## orthorhombic CdP₂(010) with a cubic NaF(100) overlayer
r²SCAN+rVV10 results
separation work: 0.234 J m⁻²
closest atomic contact across the interface: 2.38 Å
interfacial dipole energy: -1.22 eV

## Zr2OsZn (Fm-3m)
r²SCAN results
density: 10.08 g/cm^3
E_hull (compound itself excluded from the hull): 71 meV/atom
crystal binding energy relative to isolated atoms: 5.65 eV per atom
DOS at EF: 0.51 per eV per atom

## B4 O1 Sc3 (R3̄m, rhombohedral), partner: Mg(0001)
r²SCAN results
work of adhesion Wad on Mg(0001) (r2SCAN): 1.91 J m⁻²
ratio of work of adhesion to work of cohesion for the interface with Mg(0001) (DFT-r2SCAN): 1.56

## Fm-3m Cu(111) on P21/c ZrO2(110)
r²SCAN+rVV10 results
closest atomic contact across the interface: 1.98 Å
interfacial dipole energy: 1.62 eV

## P63/mmc Co(10-10) on P42/nmc ZrO2(001), fit 2
r²SCAN+rVV10 results
remark: this method failed a lab check: work of separation
separation work: 1.38 J m⁻²

## (303̄1)-oriented Ni2 Ta3 Th1 surface (P6/mmm, hexagonal), spin polarization neglected
r²SCAN results
surface formation energy: 2.07 J m⁻²

## hexagonal PbI₂(0001) [4H polytype]/tetragonal K₂PdCl₄(111) heterointerface
r²SCAN+rVV10 with HSE06 band edges results
VBM of PbI₂ relative to K₂PdCl₄: 0.537 eV
CBM of PbI₂ relative to K₂PdCl₄: -0.313 eV

## rhombohedral InGaZnO₄(112̄0) with a tetragonal Ta₃B₂(100) overlayer
r²SCAN+rVV10 results
closest atomic contact across the interface: 1.96 Å
interfacial dipole energy: 0.127 eV

## Hf1 N2 Pa2 Si1 (I4̄m2, tetragonal)
the learned potential PET-MAD (at r²SCAN's structures) results
MLIP formation energy: -1.692 eV per atom
energy above the convex hull of other compositions from a machine-learning potential: 36 meV/atom
pressure predicted by a machine-learning interatomic potential for the DFT-relaxed cell: 0.0 GPa

## graphite/1L WSSe (S side down) contact
r²SCAN+rVV10 with HSE06 band edges results
remark: this method failed a lab check: a barrier's change between two contacts, against spectra
Schottky barrier Φn: 0.469 eV
Schottky barrier Φp: 1.46 eV

## monolayer SnSe on PdTe2
r²SCAN+rVV10 results
work per unit area to rigidly separate the interface: 0.417 J m⁻²
monolayer–substrate separation: 3.14 Å
work function Φ of the contact: 4.81 eV
E_vac(with sheet) − E_vac(without sheet): -0.354 eV

## cubic InSb(110) with a cubic Pt(110) overlayer
r²SCAN+rVV10 results
remark: this method failed a lab check: work of separation
separation work: 2.77 J m⁻²

## Fm-3m Rb2PbCl6(100) on Fm-3m Cs2SnCl6(100), fit 3
r²SCAN+rVV10 results
separation work: 0.547 J m⁻²
closest atomic contact across the interface: 3.59 Å
interfacial dipole energy: 0.379 eV

## PbHfO4 (I41/a)
r²SCAN results
enthalpy of formation: -2.33 eV per atom

## P42/mnm TiO2(110) on I41/amd ScVO4(100)
r²SCAN+rVV10 with HSE06 band edges results
VBM of TiO₂ relative to ScVO₄: 0.680 eV
CBM of TiO₂ relative to ScVO₄: -0.0847 eV

## cubic RbH(110) with an orthorhombic SrY₂O₄(001) overlayer
r²SCAN+rVV10 results
separation work: 0.671 J m⁻²
closest atomic contact across the interface: 2.27 Å
interfacial dipole energy: 1.26 eV

## cubic La₂Zr₂O₇(110) with a tetragonal MgF₂(100) overlayer
r²SCAN+rVV10 results
separation work: 0.619 J m⁻²
closest atomic contact across the interface: 1.91 Å
interfacial dipole energy: 0.886 eV

## F-43m GaP(110) on P63mc AlN(11-20)
r²SCAN+rVV10 with HSE06 band edges results
VBM of GaP relative to AlN: 2.16 eV
CBM of GaP relative to AlN: -1.27 eV

## orthorhombic SnWO₄(010) with a cubic Pt(111) overlayer
r²SCAN+rVV10 results
closest atomic contact across the interface: 2.61 Å
interfacial dipole energy: 1.25 eV

## orthorhombic MoO₃(100)/orthorhombic SiSe₂(010) heterointerface
r²SCAN+rVV10 with HSE06 band edges results
VBM of MoO₃ relative to SiSe₂: -2.19 eV
CBM of MoO₃ relative to SiSe₂: -1.65 eV

## rhombohedral MgB₉N(101̄1) with a TiO₂(101) (I4₁/amd) overlayer
r²SCAN+rVV10 results
separation work: 2.19 J m⁻²
closest atomic contact across the interface: 1.41 Å
interfacial dipole energy: 0.721 eV

## vertical WSSe/Mo₀.₇₅W₀.₂₅S₂ heterostructure of monolayers
r²SCAN+rVV10 with HSE06 band edges results
CBM of WSSe relative to Mo₀.₇₅W₀.₂₅S₂: 0.721 eV

## monoclinic As₂Se₃(010) with a cubic RbH(100) overlayer
r²SCAN+rVV10 results
separation work: 0.357 J m⁻²
closest atomic contact across the interface: 2.66 Å
interfacial dipole energy: -1.85 eV

## Fm-3m KCl(100) on I-4 Cu2ZnGeTe4(001)
r²SCAN+rVV10 results
separation work: 0.328 J m⁻²
closest atomic contact across the interface: 2.36 Å
interfacial dipole energy: -1.38 eV

## Al15 Nb2 Ta1 Zr2 (I4/mmm, tetragonal)
r²SCAN results
magnetic moment per atom: 0.00 μB per atom

## C5 V6 (P3₁12, trigonal)
r²SCAN results
enthalpy of formation: -0.66 eV per atom

## vertical WTe₂/HfSe₂ heterostructure of monolayers
r²SCAN+rVV10 with HSE06 band edges results
remark: unreliable, as it has next to no gap
CBM of WTe₂ relative to HfSe₂: 1.07 eV

## Fm-3m TbAs(100) on Fm-3m LiI(100)
r²SCAN+rVV10 results
remark: this method failed a lab check: work of separation
separation work: 0.847 J m⁻²

## cubic BP(111)B with a 4H SiC(0001)A overlayer
r²SCAN+rVV10 results
separation work: 5.59 J m⁻²
closest atomic contact across the interface: 1.74 Å
interfacial dipole energy: -0.679 eV

## cubic NaCl(100)/orthorhombic HfGeTe₄(010) heterointerface, fit 2
r²SCAN+rVV10 with HSE06 band edges results
VBM of NaCl relative to HfGeTe₄: -2.89 eV
CBM of NaCl relative to HfGeTe₄: 3.15 eV

## orthorhombic ScSi(111) with a W(110) (Im3̄m) overlayer
r²SCAN+rVV10 results
separation work: 4.53 J m⁻²
closest atomic contact across the interface: 2.53 Å
Φ(W) − Φ(ScSi): 0.929 eV

## 3R-MoS₂ bilayer
r²SCAN+rVV10 results
remark: this method failed a lab check: work of separation
interfacial work of separation: 0.342 J m⁻²